First-principles data

Crystal  Method  Remark  Adatom–Cl bond length (shortest) at the most stable site [Å]  Height h at the preferred adsorption site, above the top atom of the clean surface [Å]  q_Bader at the most stable adsorption site [e]  Absolute value of the Hirshfeld-projected spin moment on the adatom, most stable site [μ_B]
one Hf adatom on Cl/Si(100)-(2×1) with Cl–Si–Si–Cl dimers  r2SCAN+rVV10  the adatom is only metastable, as it can enter the surface; the adatom is metastable, as it's lower once it enters or rearranges the surface; it lies within the top layers, so is no ordinary adatom  2.60  -2.12  1.46  0.66